Computed values

Ba3Mg2 in P4/mmm, no. 123, (101) surface plane, 8.4 Å thick layer by PET-OMAD-S (machine-learned potential) -> surface energy 0.37 J/m²